[HSE06] O₂ as a molecular interstitial in an amorphous oxide with cation composition In:Zn = 1:3, at the edge of a void, where it stays an S = 1 O₂ molecule at net charge 0, one O with no metal neighbor and the other attached to Zn at 2.30 Å (remark: a learned potential made the glass; not checked against measurements, and a related check on crystals missed; one site in one model): effective correlation energy U = 0.26 eV
[HSE06] interstitial O in amorphous InGaZnO4, at a site where it rests at charge 0 as a peroxide ion, with O bonded to Zn at 1.94 Å, In at 2.19 Å, and O bonded to In at 2.16 Å, In at 2.20 Å, In at 2.30 Å (remark: a learned potential made the glass; not checked against measurements, and a related check on crystals missed; a single hole may be bound too weakly; one site in one model): effective correlation energy U = -0.57 eV
[HSE06 (relaxed in HSE06)] single N-for-O substitution in an amorphous oxide with cation composition In:Ga:Zn = 4:2:3, O site, original bond lengths Ga–O 1.88 Å, Zn–O 2.05 and 2.06 Å, In–O 2.41 Å (remark: a learned potential made the glass; not checked against measurements, and a related check on crystals missed; one site in one model): effective correlation energy U = -0.62 eV
[HISS] oxygen vacancy near the a-HfO₂/a-SiO₂ interface, layer: amorphous HfO₂, distance from interface 1: 5.5 Å, bonded atoms: 3 Hf (remark: one site in one model; a lower structure may be missing; the same calculation in HSE06 missed its lab check): U_eff = E(q+1) + E(q−1) − 2E(q) at q = +1 = 0.70 eV
[HSE06] an N vacancy near the interface of Si4O5N2 on Si(001), 2.1 Å into the amorphous Si4O5N2 from interface 1, at a site bonded to 3 Si (remark: one site in one model; the defect moves or rebonds away from this site; includes a wider rearrangement of the stack; not converged with the cell's size; this method missed its lab check): U_eff = E(q+1) + E(q−1) − 2E(q) at q = 0 = 0.26 eV
[r²SCAN] O₂ as a molecular interstitial in an amorphous oxide with cation composition In:Ga = 1:1, site bordering a void, geometry at charge 0: spin-triplet O₂, both O atoms without metal bonds (remark: a learned potential made the glass; not checked against measurements, and a related check on crystals missed; one site in one model): effective correlation energy U = 0.03 eV
[HISS] H_i point defect near the interface of a-HfO₂ on a-Al₂O₃, 0.3 Å inside a-Al₂O₃ from interface 2, coordinated by 1 O (q = +1) or 2 Hf (q = -1) (remark: one site in one model; not converged with the cell's size; its depth differs with its charge; the same calculation in HSE06 missed its lab check): U_eff = E(q+1) + E(q−1) − 2E(q) at q = 0 = -4.12 eV
[HSE06] V_Si near the interface of a pseudomorphic Si₀.₅Ge₀.₅ epilayer on Si(001), 2.1 Å deep in Si₀.₅Ge₀.₅ from interface 1, site coordinated by 2 Ge and 2 Si (remark: one site in one model; a nearby site is lower; a lower state of another sort isn't counted; this method missed its lab check): U_eff = E(q+1) + E(q−1) − 2E(q) at q = -1 = 0.10 eV
[r²SCAN] oxygen vacancy near the a-Al₂O₃/a-In₃GaZn₂O₈ interface, layer: amorphous Al₂O₃, distance from interface 2: 4.2 Å, bonded atoms: 3 Al (remark: one site in one model; not converged with the cell's size; an unsure charge correction; a lower structure may be missing; the same calculation in HSE06 missed its lab check): U_eff = E(q+1) + E(q−1) − 2E(q) at q = +1 = -0.85 eV
[DD-PBE0] single N-for-O substitution in an amorphous oxide with cation composition In:Ga:Zn = 2:2:1, O site originally coordinated by Ga (1.93 Å), two In (2.09 and 2.15 Å) and Zn (2.15 Å) (remark: a learned potential made the glass; not checked against measurements, and a related check on crystals missed; a single hole may be bound too weakly; one site in one model): effective correlation energy U = 0.10 eV
[r²SCAN] oxygen vacancy near the a-HfO₂/a-InGaZnO₄ interface, layer: amorphous InGaZnO₄, distance from interface 1: 4.0 Å, bonded atoms: 3 Ga (remark: one site in one model; includes a wider rearrangement of the stack; not converged with the cell's size; a lower structure may be missing; the same calculation in HSE06 missed its lab check): U_eff = E(q+1) + E(q−1) − 2E(q) at q = +1 = -1.03 eV
[TASK] near-interface Si vacancy in Si₃N₄/Si(001), 3.8 Å into Si from interface 2, 4-fold Si-coordinated site (remark: one site in one model; a nearby site is lower; a lower state of another sort isn't counted; includes a wider rearrangement of the stack; not converged with the cell's size; the same calculation in HSE06 missed its lab check): U_eff = E(q+1) + E(q−1) − 2E(q) at q = +1 = 0.16 eV
[HSE06 (relaxed in HSE06)] interstitial O in amorphous In-Zn oxide (In:Zn = 2:1), mean over sites (remark: a learned potential made the glass; not checked against measurements, and a related check on crystals missed): effective correlation energy U = -0.83 eV
[HSE06] H_i point defect near the interface of a-SiO₂ on a-InGaZnO₄, 0.3 Å inside a-SiO₂ from interface 2, coordinated by 1 O (q = +1) or by 1 In and 1 Zn (q = -1) (remark: one site in one model; the H stays a proton, with its electrons on the stack's own atoms; a charge may be bound only by the small cell; its depth differs with its charge; this method missed its lab check): U_eff = E(q+1) + E(q−1) − 2E(q) at q = 0 = -0.08 eV
[HSE06] H_i point defect near the interface of a-Al₂O₃ on a-SiO₂, 4.9 Å inside a-Al₂O₃ from interface 2, coordinated by 1 O (q = +1) or 2 Al (q = -1) (remark: one site in one model; includes a wider rearrangement of the stack; the H stays a proton, with its electrons on the stack's own atoms; not converged with the cell's size; this method missed its lab check): U_eff = E(q+1) + E(q−1) − 2E(q) at q = 0 = -3.26 eV
[r²SCAN] single N-for-O substitution in an amorphous oxide with cation composition In:Ga:Zn = 2:1:2, O site originally coordinated by two Ga at 1.78 and 1.91 Å and one In at 2.15 Å (remark: a learned potential made the glass; not checked against measurements, and a related check on crystals missed; a single hole may be bound too weakly; one site in one model): effective correlation energy U = 0.30 eV